First-principles data

Q: What does r2SCAN give for glide on (111) with slip vector 1/2[1-10] in iridium (Ir) (Fm-3m) (remark: not checked against measurements)?
A: The unstable stacking fault energy γ_usf with in-plane relaxation also allowed is 724 mJ/m² and the normalised shear displacement at the peak of the γ-line, relaxed laterally and along the normal is 0.3.

Q: What does r²SCAN with semicore states give for an In atom (bonded to 6 O at 2.05 to 2.36 Å) in amorphous oxide with a metal composition of In:Ga:Zn = 10:1:1 (pristine structure from quench run 4) (remark: such values missed their lab check, which had only other elements; a learned potential made the glass)?
A: The ¹¹⁵In NMR quadrupolar coupling parameter C_Q is 194 MHz.

Task: estimate the PBEsol on r²SCAN+rVV10 geometries result for a P4mm KNbO₃(001) slab between two LaO-terminated LaNiO₃(001) electrodes held at the same potential (17 cation planes with NbO₂ outermost, LaNiO₃ (Pm-3m perovskite) strained to the film's in-plane cell, sharp-interface monodomain model) (remark: not checked against measurements; sensitive to the k-mesh; carriers spilled into the film in r2SCAN+rVV10, so barriers and fields reflect a pinned band edge, not the interface; rough, as the potential in the film isn't linear).
Answer: electric field across the film thickness (negative when opposing the polarisation) -0.1 MV/cm

Q: What does r²SCAN-D4//PBE0-D3(BJ) give for the gas-phase reaction GeH3(NEt2) → GeH3(NHEt) + C2H4 (remark: not checked against measurements)?
A: The one-step enthalpy of the transition state relative to the reactants at 298 K is 253.6 kJ/mol.

Q: What does HSE06+rVV10 on r²SCAN+rVV10 geometries give for one Na atom on free-standing monolayer h-BN with a single N vacancy (remark: the same calculation in r2SCAN+rVV10 missed its lab check)?
A: The binding energy at the most stable site, relative to the free atom (positive = bound) is 0.97 eV, the saddle-point energy for passing through, measured from the free-atom limit is 3.78 eV, the energy change from an adatom on the pristine sheet to the most stable site is -0.84 eV and the ΔE_TS for passing through the sheet (ref. adatom on pristine sheet) is 3.91 eV.

Task: estimate the DD-r²SCAN result for the point defect Sr_Hf in monoclinic hafnia (overall spin moment 1 μB when the defect charge is -1, 0 μB when it is -2) (remark: one charge is never the lowest (negative U)).
Answer: configuration coordinate displacement ΔQ for the -1/-2 transition 3.60 amu^½ Å and largest atom displacement on changing charge state, -1/-2 0.26 Å

Q: What does r²SCAN ΔSCF on r²SCAN+rVV10 geometries give for a C atom (bonded to 3 H and O; C-O 1.45 Å; one of 2 alike) of intact adsorbed Hf(OMe)4 on p(2×1)-O/Mo(110) (0.5 ML, threefold hollow) (surface concentration Γ = 0.89 nm⁻²) (remark: its lab check passed, but had no case like this)?
A: The C 1s core-level binding energy relative to E_F (calibrated against one experimental peak) is 285.82 eV.

Q: What does optB88-vdW//rev-vdW-DF2 give for AlHCl(a) → AlCl(a) + H(a) on NiAl(110)-Al/Ni (remark: the same calculation in rev-vdW-DF2 missed its lab check)?
A: The forward barrier E_a,fwd, referenced to the adsorbed reactant is 0.08 eV.

Task: estimate the B2GP-PLYP-D3(BJ)//ωB97X-D3(BJ) result for the reaction SiH(OH)₃(g) + e⁻ → Si(OH)₃(g) + H⁻(g) (remark: not checked against measurements).
Answer: E_th (thermochemical, 0 K) 3.53 eV

Q: What does r²SCAN+rVV10 give for the etch step (*NH)(*O)2SiF + H(g) → (*O)2SiHF + *NH• (H• breaking the Si-N back bond, from the Si side; NH in place of one of the site's O neighbours) on α-cristobalite SiO₂(101) with a single-silanol density of 4.9 × 10^14 cm⁻² (A = 1.63 nm² per surface cell) (remark: not checked against measurements)?
A: The binding energy of the reactant on the surface before reaction (negative if bound) is -0.08 eV.

Task: estimate the ωB97X-D3(BJ) result for gaseous W(vinyl)F5⁻ (doublet, anion of: pentafluoro(vinyl)tungsten).
Answer: W–C distance (center to ligand) 2.137 Å, shortest center-to-ligand W-F distance 1.865 Å, center-to-ligand d_max(W–F) 1.961 Å, narrowest C–W–F angle 85 °, largest carbon–tungsten–fluorine bond angle 173 ° and smallest angle between two W–F bonds at the same W atom 88 °

Task: estimate the ωB97M-V//ωB97X-D3(BJ) result for the gas-phase dissociation MoO2(Me-amd) → MoO2 + Me-amd (Me-amd: N,N'-dimethylacetamidinato) (remark: not checked against measurements).
Answer: 0 K bond dissociation energy 5.08 eV

Q: What does CCSD(T)//ωB97X-D3(BJ) give for the gas-phase dissociative ionization e⁻ + AlMe2(NH3) → AlMe2 + NH3⁺ + 2 e⁻ (remark: not checked against measurements)?
A: The E_th (thermochemical, 0 K) is 11.01 eV.

Q: What does transition-state theory on ωB97M-V//r²SCAN+rVV10 give for the reaction [C4H9S]* + Hf(NMe2)4 → NMe2* + [C4H9S]Hf(NMe2)3 (Hf(NMe2)4 = tetrakis(dimethylamido)hafnium) at a full inhibitor layer of butanethiol (bound by BuSH + OH* → C4H9S* + H2O; 3.1 per nm²) on amorphous Ta2O5 with 4.7 OH per nm² (1.27 nm² cell, gas at 10 Pa) (remark: not checked against measurements; no saddle was found; one patch of a glass that a learned potential made; the products lie above the transition state; the slab has a lower form; with estimated vibrations)?
A: The log10 γ (γ = reaction probability per collision) at 250 °C is -0.3.

Q: What does r2SCAN give for a free-standing 1.75 nm thick (100) film of CoSi (P213) (32 atomic layers, both faces Co/Si-terminated and cut 0.87 Å above the next Co/Si layer, 300 K, current along the less conductive in-plane <100> axis) (remark: not checked against measurements; magnetic here, unlike the bulk, perhaps spuriously; functionals differ widely on its moments)?
A: The width-normalised ballistic conductance for a chemical potential shift of -0.2 eV is 3.85 G₀/nm, the width-normalised ballistic conductance for a chemical potential shift of -0.1 eV is 3.46 G₀/nm, the width-normalised ballistic conductance for a chemical potential shift of +0.1 eV is 3.06 G₀/nm and the width-normalised ballistic conductance for a chemical potential shift of +0.2 eV is 3.47 G₀/nm.

Task: estimate the r²SCAN+rVV10 result for Y single atom on defective free-standing 1H-MoS₂ monolayer with a four-atom vacancy (1 Mo + 3 neighbouring S) cut from the upper side (adsorption site on approach from below).
Answer: Bader effective charge of Y, positive for electron loss 1.76 e, Hirshfeld spin moment of Y 0.02 μB, total spin magnetic moment 1 μB, shortest Y–S interatomic distance 2.52 Å and shortest Y–Mo interatomic distance 2.99 Å

Q: What does RPBE give for a 2-atom Ir cluster on Rh(111) (unreacted with the surface) (remark: the same calculation in r2SCAN+rVV10 missed its lab check)?
A: The energy of the heaped or upright form less the flat-lying form is 1.57 eV.

Q: What does ωB97M-V//ωB97X-D3(BJ) give for the gas-phase dissociative electron attachment e⁻ + Hf(OEt)3 → Hf(OEt)2⁻ + OEt (remark: not checked against measurements; a structure keeps a stray imaginary mode)?
A: The E_th (thermochemical, 0 K) is 4.62 eV.

Task: estimate the r2SCAN result for the point defect Zr_Ga in CuAu-I ordered In₀.₅Ga₀.₅As (alternating In and Ga (001) planes (real alloy largely random), charge state +1).
Answer: ⟨q_Bader⟩ over 4 As atoms at 2.6 Å from the defect centre -0.94 e, ⟨q_Bader⟩ over 8 In atoms at 4.2 Å from the defect centre 0.71 e and ⟨q_Bader⟩ over 3 Ga atoms at 4.2 Å from the defect centre 0.68 e

Q: What does r2SCAN give for F substituting for Ni in an off-center position in dinickel silicide (Ni₂Si) (Pnma) (Ni (4c), 1NN: Si, 2.29 Å) (remark: not checked against measurements)?
A: The formation energy relative to the most stable F site in the extreme Ni-rich limit, where a native defect has zero formation energy is 0.84 eV, the formation energy relative to the most stable F site in the extreme Si-rich limit, where a native defect has zero formation energy is 0.00 eV and the E_f − E_f,min for F sites at mid-range chemical potentials is 0.00 eV.

Task: estimate the a collision-limit estimate on ωB97M-V//PBE0-D3(BJ) with Lindemann falloff result for the gas-phase reaction cyclo[C(CH(CH3)2)CH2CH2CH(CH3)CH2CH] → cyclo[C(CHCH3)CH2CH2CH(CH3)CH2CH] + CH3 (remark: not checked against measurements).
Answer: log10(k_max / s⁻¹) at 300 °C in 100 Pa N₂, with k_max an upper bound on the rate constant -9.0

Q: What does HSE06 on r²SCAN geometries give for a Zn atom (neighbours O at 1.94, 1.97, 1.98 and 2.11 Å; nearest metal Zn at 2.80 Å; 2.64 Å from the defect) at an O vacancy (charge +2; the missing O was bonded to 2 In and 2 Zn; nearest metals In at 2.1 Å, Zn at 2.6 Å, Zn at 2.6 Å, In at 2.7 Å and Zn at 3.2 Å) in amorphous In-Zn oxide (In:Zn = 1:3) (remark: such values missed their lab check; a learned potential made the glass; includes a lasting rearrangement of the glass; the sign means little, as η is near 1)?
A: The ⁶⁷Zn NQCC (C_Q) is -15.1 MHz and the EFG asymmetry parameter η is 0.98.

Q: What does binary-encounter-Bethe (BEB) theory on Hartree-Fock orbitals with an ωB97M-V threshold give for gaseous AsH2(iPr) (name: isopropylarsine) (remark: not checked against measurements)?
A: The Maxwell-averaged electron ionisation rate coefficient ⟨σv⟩ at T_e = 2 eV is 3.8e-16 m³/s, the Maxwell-averaged electron ionisation rate coefficient ⟨σv⟩ at T_e = 3 eV is 2.9e-15 m³/s, the Maxwell-averaged electron ionisation rate coefficient ⟨σv⟩ at T_e = 5 eV is 1.8e-14 m³/s and the Maxwell-averaged electron ionisation rate coefficient ⟨σv⟩ at T_e = 10 eV is 9.2e-14 m³/s.

Task: estimate the HSE06 (relaxed in HSE06) result for O_i in a-In-Ga-Zn-O (In:Ga:Zn = 1:2:1) (at a site where it rests at charge 0 as a peroxide ion, with O bonded to In at 2.14 Å, In at 2.20 Å, and O bonded to Zn at 2.01 Å, Zn at 2.21 Å, In at 2.25 Å) (remark: a learned potential made the glass; not checked against measurements, and a related check on crystals missed; the RPA puts such levels lower in energy; one site in one model).
Answer: charge-state transition level (0/2-) under the CBM 0.80 eV